DFT results

Q: What does rSCAN give for CsPbCl2Br (P4/mmm)?
A: The electron effective mass m* is 0.23 m0.

Task: estimate the PBE result for thortveitite-type Mg2As2O7 (+2% uniaxial strain along [100]).
Answer: electron effective mass m* 0.39 m0

Q: What does PBE give for HfZr2SiO8 (P-4m2)?
A: The electron effective mass m* is 0.41 m0.

Q: What does PBE+D3 give for β-quartz SiO2 (-0.5% uniaxial strain along [0001])?
A: The electron effective mass m* is 0.53 m0.
Experimentally, SiO2 (amorphous) has an electron mass of 0.5 m_e (film, tunnelling effective mass, thermally grown thin oxide, Fowler-Nordheim tunnelling).

Task: estimate the PBEsol result for Si2CO6 (C2).
Answer: electron effective mass m* 0.53 m0

Q: What does LDA give for monoclinic ordered Ge0.25Si0.75O2 (C2/m) (+1.5% biaxial strain in the (100) plane, other dimensions held)?
A: The electron effective mass m* is 0.46 m0.

Task: estimate the LDA result for orthorhombic AlB7As8 (Imm2).
Answer: electron effective mass m* 0.21 m0

Task: estimate the r2SCAN result for BaCaZr2O6 (Amm2).
Answer: electron effective mass m* 0.76 m0

Q: What does PBEsol give for Sr2AlNbO6 (P4/mmm) (-3% biaxial strain in the (100) plane, other dimensions held) (remark: doubtful)?
A: The electron effective mass m* is 0.39 m0.

Task: estimate the PBE result for monoclinic TiSiO4 (C2) (+2% biaxial strain in the (001) plane) (remark: doubtful).
Answer: electron effective mass m* 7.47 m0

Task: estimate the PW91 result for monoclinic ZnAl2P2I2 (C2).
Answer: electron effective mass m* 0.46 m0

Q: What does PBE give for trigonal AlBN2 (P3m1) (-1% biaxial strain in the (0001) plane)?
A: The electron effective mass m* is 0.50 m0.

Q: What does LDA give for 2H-WS2?
A: The electron effective mass m* is 0.56 m0.

Q: What does PBE+D3(BJ) give for orthorhombic SiC3 (Imm2) (+2% uniaxial strain along [100])?
A: The electron effective mass m* is 0.41 m0.

Task: estimate the LDA result for a nanosheet of ordered Hf0.5Zr0.5S2 (+2.4% uniaxial strain along a shortest lattice vector, other dimensions held) (remark: doubtful).
Answer: electron effective mass m* 0.41 m0

Task: estimate the PBE result for rhombohedral NaInO2 (R-3m).
Answer: electron effective mass m* 0.28 m0

Q: What does LDA give for Pb2ZrSnO6 (R3m) (-0.8% biaxial strain in the (0001) plane)?
A: The electron effective mass m* is 0.34 m0.

Task: estimate the r2SCAN result for trigonal BaSr2MgGe2O8 (P-3m1).
Answer: electron effective mass m* 0.41 m0

Task: estimate the PBEsol result for orthorhombic Sc2PbS4 (Pnma).
Answer: electron effective mass m* 0.65 m0

Task: estimate the PBE result for monoclinic Li2ScSbS4 (C2/m).
Answer: electron effective mass m* 0.90 m0

Task: estimate the MS2 result for a nanosheet of SnSSe (+1.5% uniaxial strain in its plane, at right angles to a shortest lattice vector).
Answer: electron effective mass m* 0.37 m0

Task: estimate the PBEsol+D3 result for trigonal ordered AlSe0.75S0.25 (P3m1).
Answer: electron effective mass m* 0.70 m0

Q: What does GLLB-SC give for Ge2STe (Cm) (+1% biaxial strain in the (001) plane)?
A: The electron effective mass m* is 0.25 m0.

Q: What does PBE give for trigonal SrMg2As2 (P-3m1)?
A: The electron effective mass m* is 0.36 m0.